DFT results

[PBE0-D3(BJ)] gas-phase reaction SnH3(NH2) → SnH2(NH2) + H: reactant Sn-H distance to the leaving group = 1.718 Å, summed Wiberg-Mayer bond order to the departing ligand = 0.90, relaxed force constant of the bond that breaks = 211 N/m, q_Bader(leaving ligand) in the reactant = -0.36 e, vertical bond dissociation energy, electronic energy only = 307 kJ mol⁻¹